Formula, Symmetry, Theory, Computed electronic band gap [eV]
rhombohedral scandium(III) fluoride, "R-3c, rhombohedral", hybrid DFT (HSE06), 8.86